Simulation summary

MoSi2, (001) slab, thickness: approx. 8 Å
functional: DFT (LDA)
mean density of states in a window of roughly ±0.2 eV centred on E_F: 0.504 states/eV per atom

IrPd2NiGe2 (P4/nmm), (100)-oriented surface, 5.6 Å thick film
functional: DFT (r2SCAN)
mean density of states in a window of roughly ±0.2 eV centred on E_F: 0.509 states/eV per atom

TiNbGe4 (F222)
functional: DFT (PBEsol)
mean density of states in a window of roughly ±0.2 eV centred on E_F: 0.340 states/eV per atom

CoAg (P-6m2), (11-20)-oriented surface, 6.8 Å thick film
functional: DFT (PBE)
mean density of states in a window of roughly ±0.2 eV centred on E_F: 1.106 states/eV per atom
spin polarization P close to the Fermi level: -73.06 %
maximum atom-resolved spin moment: 1.819 μ_B

NiAs-type PtSn (P63/mmc), (10-10) surface, 3.6 Å film
functional: DFT (r2SCAN)
mean density of states in a window of roughly ±0.2 eV centred on E_F: 0.502 states/eV per atom

ZrN (P63/mmc), (10-10) surface, 11.0 Å film
functional: WC
mean density of states in a window of roughly ±0.2 eV centred on E_F: 0.390 states/eV per atom

Ni3Al4 (C2/m)
functional: DFT (PBEsol)
mean density of states in a window of roughly ±0.2 eV centred on E_F: 0.496 states/eV per atom

AgAl3 (R-3m), (010)-oriented surface, 8.7 Å thick film
functional: DFT (PBEsol)
mean density of states in a window of roughly ±0.2 eV centred on E_F: 0.360 states/eV per atom

B27 TiSi, (100)-oriented surface, 13.1 Å thick film
functional: DFT (PBEsol)
mean density of states in a window of roughly ±0.2 eV centred on E_F: 0.559 states/eV per atom

WSTe (Pm), free-standing 2D crystal, 1-layer slab
functional: r2SCAN+rVV10
remark: doubtful
mean density of states in a window of roughly ±0.2 eV centred on E_F: 0.132 states/eV per atom

Al2Pd3 (I4/mmm), (110)-oriented surface, 4.4 Å thick film
functional: DFT (PBE)
remark: doubtful
mean density of states in a window of roughly ±0.2 eV centred on E_F: 0.489 states/eV per atom

NbCu (P63/mmc), (11-20)-oriented surface, 6.0 Å thick film
functional: DFT (PBEsol)
mean density of states in a window of roughly ±0.2 eV centred on E_F: 1.091 states/eV per atom

PtNiSi2, (010) film, about 11 Å thick (on the ordered crystal's own axes)
functional: vdW-DF-cx
mean density of states in a window of roughly ±0.2 eV centred on E_F: 0.344 states/eV per atom

delta-TiN, (001)-oriented surface, 12.6 Å thick film
functional: vdW-DF
mean density of states in a window of roughly ±0.2 eV centred on E_F: 0.358 states/eV per atom

MgPdO2 (R-3m), (10-10)-oriented surface, 5.3 Å thick film
functional: DFT (PBEsol)
mean density of states in a window of roughly ±0.2 eV centred on E_F: 0.882 states/eV per atom

TiWCP (R3m), (11-20)-oriented surface, 9.4 Å thick film
functional: DFT (PBEsol)
mean density of states in a window of roughly ±0.2 eV centred on E_F: 0.638 states/eV per atom

VSi2, (001) slab, thickness: approx. 10 Å
functional: rVV10
mean density of states in a window of roughly ±0.2 eV centred on E_F: 0.783 states/eV per atom

ordered Hf0.5Zr0.5 (P-6m2), (11-20)-oriented surface, 6.3 Å thick film
functional: DFT (PBEsol)
remark: doubtful
mean density of states in a window of roughly ±0.2 eV centred on E_F: 1.107 states/eV per atom

IrAl3 (P63/mmc), (11-20) surface, 6.4 Å film
functional: DFT (PBE)
mean density of states in a window of roughly ±0.2 eV centred on E_F: 0.350 states/eV per atom

NbMo (Cmmm), (010)-oriented surface, 13.8 Å thick film
functional: AM05
mean density of states in a window of roughly ±0.2 eV centred on E_F: 0.794 states/eV per atom

WMo (Cmmm), (010) surface, 13.5 Å film
functional: DFT (PBE)
mean density of states in a window of roughly ±0.2 eV centred on E_F: 0.682 states/eV per atom

MgW (Cmmm), (100)-oriented surface, 6.7 Å thick film
functional: DFT (LDA)
mean density of states in a window of roughly ±0.2 eV centred on E_F: 0.965 states/eV per atom

Mn2AlSb, (100) slab, thickness t ≈ 10 Å (ordered-cell indices)
functional: DFT (PBE)
mean density of states in a window of roughly ±0.2 eV centred on E_F: 0.708 states/eV per atom
spin polarization P close to the Fermi level: -41.79 %
maximum atom-resolved spin moment: 3.255 μ_B

NbMo2 (Fmmm), (100)-oriented surface, 4.8 Å thick film
functional: DFT (PBEsol)
mean density of states in a window of roughly ±0.2 eV centred on E_F: 1.470 states/eV per atom